Calculated properties

Task: estimate the MS-PBEl result for a substitutional aluminum impurity at the indium site (4-fold site) in orthorhombic barium indium oxide (sublattice concentration 1/8) (remark: doubtful: it includes the strain energy of another functional's geometry).
Answer: substitution energy -3.9 eV

Q: What does PBEsol give for a substitutional silver impurity at the hafnium site in zircon-type hafnium(IV) silicate (sublattice concentration 1/6)?
A: The substitution energy is 14.2 eV.

Q: What does HSE06 give for Sn substituting for Mg in MgZn3Ga2 (Immm) (1 in 6)?
A: The substitution energy is 1.1 eV.

Task: estimate the LDA result for a substitutional germanium impurity at the titanium site in Heusler TiCu2Al (sublattice concentration 1/8) (remark: doubtful: it includes the strain energy of another functional's geometry).
Answer: substitution energy 1.5 eV

Task: estimate the r2SCAN result for S substituting for Si (11-fold site) in Fe3Al2Si3 (P-1) (1 in 12).
Answer: substitution energy 1.5 eV

Task: estimate the r2SCAN result for a substitutional iron impurity at the cobalt site in CoHfF6 (No. 225) (sublattice concentration 1/4) (remark: doubtful: the run may have ended in a false, metastable or unconverged electronic or spin state).
Answer: substitution energy -1.0 eV

Q: What does SevenNet-l3i5 (machine-learned potential) give for As substituting for Zn in Zn2SiO4 (I-42d) (1 in 8)?
A: The substitution energy is 3.2 eV.

Q: What does HSE06 give for a substitutional mercury impurity at the copper site in 3R-YCuO2 (sublattice concentration 1/7)?
A: The substitution energy is 2.1 eV.